DFT results

- amorphous InZnO_x (In/Zn = 2/1), O atom (bonded to 2 In and 2 Zn; 3.17 Å from the defect) at interstitial H (charge -1; as a hydroxyl; nearest metals Zn at 2.4 Å, Zn at 2.5 Å, In at 2.7 Å, In at 2.8 Å and In at 3.0 Å): HSE06 on r2SCAN geometries (remark: such values missed their lab check; a learned potential made the glass; metals trap two of the electrons, and in HSE06 such forms are almost never as stable as charge +1; includes a lasting rearrangement of the glass) ¹⁷O quadrupolar coupling constant C_Q 2.35 MHz
- amorphous In-Ga-Zn-O (In:Ga:Zn = 3:1:2), O atom (bonded to 1 In and 2 Ga; 3.16 Å from the defect) at an O vacancy holding two H (charge 0; as two H on metals; the missing O was bonded to 1 In and 2 Zn; nearest metals Zn at 2.0 Å, In at 2.0 Å, Zn at 2.3 Å, In at 3.2 Å and Ga at 3.5 Å): r2SCAN meta-GGA (remark: such values missed their lab check; a learned potential made the glass) ¹⁷O quadrupolar coupling constant C_Q 5.16 MHz, η (EFG) 0.29
- amorphous In-Ga-Zn-O (In:Ga:Zn = 3:1:1), O atom (bonded to 3 In; 2.76 Å from the defect) at an O vacancy (charge 0; the missing O was bonded to 1 In and 2 Ga; nearest metals In at 1.4 Å, Ga at 1.8 Å, Ga at 2.3 Å, In at 3.5 Å and In at 3.5 Å): r2SCAN meta-GGA (remark: such values missed their lab check; a learned potential made the glass; it may ionize in a larger cell) ¹⁷O quadrupolar coupling constant C_Q 4.21 MHz, η (EFG) 0.55
- amorphous GaZnO_x (Ga/Zn = 1/2), O atom (bonded to 1 Ga and 3 Zn; 2.54 Å from the defect) at an O vacancy (charge +2; the missing O was bonded to 1 Ga and 2 Zn; nearest metals Zn at 2.3 Å, Zn at 2.6 Å, Ga at 2.9 Å, Zn at 3.1 Å and Zn at 3.1 Å): LAK on r2SCAN geometries (remark: such values missed their lab check; a learned potential made the glass) ¹⁷O quadrupolar coupling constant C_Q -3.03 MHz
- amorphous In-Ga-Zn-O (In:Ga:Zn = 5:1:6), O atom (bonded to 1 In and 3 Zn at 1.97 to 2.10 Å), defect-free, quenched sample 5: LAK on r2SCAN geometries (remark: such values missed their lab check; a learned potential made the glass) ¹⁷O quadrupolar coupling constant C_Q -2.69 MHz
- amorphous GaZnO_x (Ga/Zn = 1/1), O atom (bonded to 2 Ga and 1 Zn at 1.84 to 1.97 Å) (the higher in coupling of 2 such), defect-free, quenched sample 3: r2SCAN with semicore states (remark: such values missed their lab check; a learned potential made the glass) ¹⁷O quadrupolar coupling constant C_Q 6.00 MHz
- amorphous In-Ga-Zn oxide (In:Ga:Zn = 1:3:2), O atom (bonded to 3 Ga and 1 Zn at 1.94 to 2.09 Å), defect-free, quenched sample 6: LAK on r2SCAN geometries (remark: such values missed their lab check; a learned potential made the glass; the sign means little, as η is near 1) ¹⁷O quadrupolar coupling constant C_Q -2.46 MHz
- amorphous InZnO_x (In/Zn = 1/2), O atom (of a hydroxyl; neighbours Zn at 1.97 Å (which has 4 O), Zn at 2.13 Å (5 O), In at 2.41 Å (6 O); H at 0.972 Å; 0.97 Å from the defect) at interstitial H (charge -1; as a hydroxyl; nearest metals Zn at 2.5 Å, Zn at 2.5 Å, In at 2.7 Å, In at 2.9 Å and Zn at 3.0 Å): r2SCAN meta-GGA (remark: such values missed their lab check; a learned potential made the glass; it may ionize in a larger cell; metals trap two of the electrons, and in HSE06 such forms are almost never as stable as charge +1; includes a lasting rearrangement of the glass) ¹⁷O quadrupolar coupling constant C_Q -6.01 MHz, η (EFG) 0.43
- amorphous GaZnO_x (Ga/Zn = 1/5), O atom (bonded to 4 Zn; 3.69 Å from the defect) at an O vacancy (charge 0; the missing O was bonded to 1 Ga and 2 Zn; nearest metals Zn at 1.6 Å, Zn at 1.6 Å, Ga at 1.6 Å, Zn at 3.2 Å and Zn at 3.4 Å): r2SCAN meta-GGA (remark: such values missed their lab check; a learned potential made the glass) ¹⁷O quadrupolar coupling constant C_Q 2.25 MHz, η (EFG) 0.73
- amorphous InGaO_x (In/Ga = 2/1), O atom (bonded to 4 In; 2.87 Å from the defect) at an O vacancy (charge 0; the missing O was bonded to 4 In; nearest metals In at 1.6 Å, In at 2.2 Å, In at 2.2 Å, In at 2.6 Å and In at 3.6 Å): LAK on r2SCAN geometries (remark: such values missed their lab check; a learned potential made the glass) ¹⁷O quadrupolar coupling constant C_Q 2.63 MHz
- amorphous In-Zn oxide (In:Zn = 5:1), O atom (bonded to 2 In and 2 Zn at 1.99 to 2.30 Å), defect-free, quenched sample 7: LAK on r2SCAN geometries (remark: such values missed their lab check; a learned potential made the glass) ¹⁷O quadrupolar coupling constant C_Q 3.61 MHz
- amorphous In-Ga-Zn oxide (In:Ga:Zn = 4:1:1), O atom (bonded to 4 In; 3.65 Å from the defect) at interstitial H (charge -1; as a hydroxyl; nearest metals Zn at 2.5 Å, In at 2.5 Å, In at 2.7 Å, In at 2.8 Å and In at 3.0 Å): r2SCAN meta-GGA (remark: such values missed their lab check; a learned potential made the glass; metals trap two of the electrons, and in HSE06 such forms are almost never as stable as charge +1; includes a lasting rearrangement of the glass; the sign means little, as η is near 1) ¹⁷O quadrupolar coupling constant C_Q 0.98 MHz, η (EFG) 0.91
- low-density a-InGaZnO4 (ρ = 5.53 g/cm³), O atom (bonded to 2 In and 1 Ga; 2.93 Å from the defect) at an O vacancy with one H 2.7 Å away (charge -1; as H on metal; the missing O was bonded to 2 In and 1 Zn; the metals nearest to the vacant site are Zn at 1.7 Å, In at 1.7 Å, In at 2.3 Å, Zn at 3.2 Å and In at 3.3 Å): r2SCAN meta-GGA (remark: such values missed their lab check; a learned potential made the glass; metals trap two of the electrons, and in HSE06 such forms are almost never as stable as charge +1) ¹⁷O quadrupolar coupling constant C_Q 4.19 MHz, η (EFG) 0.23
- amorphous In-Ga-Zn-O (In:Ga:Zn = 2:1:3), O atom (bonded to 1 In, 1 Ga and 2 Zn; 3.87 Å from the defect) at interstitial H (charge -1; as a hydroxyl; nearest metals Zn at 2.4 Å, Ga at 2.4 Å, In at 2.6 Å, In at 2.8 Å and Zn at 3.0 Å): r2SCAN meta-GGA (remark: such values missed their lab check; a learned potential made the glass; metals trap two of the electrons, and in HSE06 such forms are almost never as stable as charge +1) ¹⁷O quadrupolar coupling constant C_Q -2.09 MHz, η (EFG) 0.86
- amorphous In2O3, O atom (bonded to 4 In at 2.11 to 2.64 Å), defect-free, quenched sample 5: LAK on r2SCAN geometries (remark: such values missed their lab check; a learned potential made the glass) ¹⁷O quadrupolar coupling constant C_Q 1.93 MHz
- amorphous InGaO_x (In/Ga = 1/1), O atom (bonded to 2 In and 1 Ga; 2.90 Å from the defect) at an O vacancy (charge 0; the missing O was bonded to 2 In and 2 Ga; nearest metals In at 2.0 Å, Ga at 2.0 Å, Ga at 2.4 Å, In at 2.9 Å and In at 3.4 Å): HSE06 on r2SCAN geometries (remark: such values missed their lab check; a learned potential made the glass; the sign means little, as η is near 1) ¹⁷O quadrupolar coupling constant C_Q 5.38 MHz
- amorphous In-Ga-Zn-O (In:Ga:Zn = 1:1:2), O atom (bonded to 2 In and 2 Zn; 2.61 Å from the defect) at an O vacancy holding one H (charge +1; as H on metal; the missing O was bonded to 1 In and 2 Zn; nearest metals Zn at 1.9 Å, Zn at 1.9 Å, In at 2.8 Å, Ga at 3.2 Å and Ga at 3.4 Å): r2SCAN meta-GGA (remark: such values missed their lab check; a learned potential made the glass) ¹⁷O quadrupolar coupling constant C_Q 2.11 MHz, η (EFG) 0.83
- amorphous InGaO_x (In/Ga = 1/5), O atom (neighbours Ga at 1.83 Å (which has 5 O), Ga at 2.00 Å (5 O), In at 2.08 Å (6 O); 2.41 Å from the defect) at interstitial H (charge -1; as H on metal; nearest metals Ga at 1.5 Å, Ga at 2.7 Å, Ga at 2.8 Å, Ga at 2.9 Å and Ga at 3.1 Å): LAK on r2SCAN geometries (remark: such values missed their lab check; a learned potential made the glass; usually not the lowest form at this charge) ¹⁷O quadrupolar coupling constant C_Q 5.96 MHz, η (EFG) 0.27
- amorphous In-Ga-Zn-O (In:Ga:Zn = 2:3:1), O atom (bonded to 1 In, 2 Ga and 1 Zn at 1.88 to 2.22 Å), defect-free, quenched sample 3: r2SCAN with semicore states (remark: such values missed their lab check; a learned potential made the glass) ¹⁷O quadrupolar coupling constant C_Q -2.14 MHz
- amorphous In-Ga-Zn-O (In:Ga:Zn = 2:1:2), O atom (of a hydroxyl; neighbours Zn at 2.13 Å (which has 5 O), In at 2.21 Å (6 O), Zn at 2.21 Å (5 O); H at 0.965 Å; 0.96 Å from the defect) at interstitial H (charge -1; as a hydroxyl; nearest metals In at 2.7 Å, Zn at 2.7 Å, Zn at 2.7 Å, Ga at 2.9 Å and Zn at 3.0 Å): HSE06 on r2SCAN geometries (remark: such values missed their lab check; a learned potential made the glass; metals trap two of the electrons, and in HSE06 such forms are almost never as stable as charge +1; includes a lasting rearrangement of the glass) ¹⁷O quadrupolar coupling constant C_Q -7.17 MHz, η (EFG) 0.68
- amorphous In-Ga-Zn-O (In:Ga:Zn = 3:2:1), O atom (bonded to 1 In and 2 Ga; 3.37 Å from the defect) at interstitial H (charge +1; as a hydroxyl; nearest metals Ga at 2.4 Å, In at 2.6 Å, Ga at 2.7 Å, Ga at 2.7 Å and In at 3.2 Å): HSE06 on r2SCAN geometries (remark: such values missed their lab check; a learned potential made the glass) ¹⁷O quadrupolar coupling constant C_Q 5.59 MHz
- amorphous InGaO_x (In/Ga = 1/2), O atom (bonded to 1 In and 2 Ga; 3.51 Å from the defect) (the higher in coupling of 2 such) at an O vacancy (charge +2; the missing O was bonded to 2 In and 1 Ga; nearest metals In at 1.6 Å, Ga at 2.6 Å, In at 2.6 Å, Ga at 3.1 Å and Ga at 3.6 Å): LAK on r2SCAN geometries (remark: such values missed their lab check; a learned potential made the glass; includes a lasting rearrangement of the glass) ¹⁷O quadrupolar coupling constant C_Q 4.31 MHz
- amorphous Ga-Zn oxide (Ga:Zn = 5:1), O atom (bonded to 3 Ga at 1.91 to 1.98 Å), defect-free, quenched sample 8: r2SCAN with semicore states (remark: such values missed their lab check; a learned potential made the glass) ¹⁷O quadrupolar coupling constant C_Q 5.92 MHz
- amorphous In-Ga-Zn-O (In:Ga:Zn = 1:2:1), O atom (bonded to 1 In and 2 Ga; to 2 Ga without the defect; 2.86 Å from the defect) at an O vacancy holding one H (charge +1; as H on metal; the missing O was bonded to 1 In and 2 Zn; nearest metals Zn at 1.9 Å, In at 1.9 Å, Zn at 1.9 Å, Ga at 3.5 Å and Ga at 3.7 Å): LAK on r2SCAN geometries (remark: such values missed their lab check; a learned potential made the glass; includes a lasting rearrangement of the glass) ¹⁷O quadrupolar coupling constant C_Q 4.45 MHz